Simulation summary

* ZnMnO3 [R-3]: r2SCAN shear modulus G 63 GPa, elastic modulus (E) 172 GPa
* Cd2Sn2AsP3 [C2]: r2SCAN+rVV10 shear modulus G 30 GPa, elastic modulus (E) 77 GPa
* Au₂YSi₂ [I4/mmm, No. 139]: PBEsol shear modulus G 50 GPa, elastic modulus (E) 132 GPa
* Ti₃RhS₆ [R3̄, No. 148]: r2SCAN shear modulus G 59 GPa, elastic modulus (E) 145 GPa